delafossite AlCuO2 (R-3m), +1.6% uniaxial strain along [11-20] | PET-OMat-S (machine-learned potential) | E_strained − E_unstrained 1.953 meV atom⁻¹ | axial stress under uniaxial loading (tensile positive) 3.786 GPa
Ba4O5Pb (I4), +2% biaxial strain in the (001) plane | SCAN+rVV10 | E_strained − E_unstrained 6.534 meV atom⁻¹ | average in-plane stress (tensile positive) 2.655 GPa
SrHfO3 (Cmcm), +3% biaxial strain in the (001) plane, other dimensions held | MACE-MPA-0+D3(BJ) (machine-learned potential) | E_strained − E_unstrained 23.01 meV atom⁻¹ | average in-plane stress (tensile positive) 8.453 GPa
argutite (GeO2), +2% biaxial strain in the (110) plane, other dimensions held | DFT (r2SCAN) | E_strained − E_unstrained 15.17 meV atom⁻¹ | average in-plane stress (tensile positive) 13.07 GPa
tetragonal scheelite BiO4V, +2% uniaxial strain along [001] | DFT (r2SCAN) | E_strained − E_unstrained 1.906 meV atom⁻¹ | axial stress under uniaxial loading (tensile positive) 2.378 GPa
Ga2PSb (R3m), +2.4% biaxial strain in the (0001) plane | BEEF-vdW | E_strained − E_unstrained 10.07 meV atom⁻¹ | average in-plane stress (tensile positive) 2.620 GPa
ZnCdSn3O8 (Cm), +1.5% uniaxial strain along [010], other dimensions held | DFT (r2SCAN) | E_strained − E_unstrained 2.603 meV atom⁻¹ | axial stress under uniaxial loading (tensile positive) 4.220 GPa
InSb-I, +3% biaxial strain in the (001) plane | DFT-PBEsol | E_strained − E_unstrained 10.32 meV atom⁻¹ | average in-plane stress (tensile positive) 1.569 GPa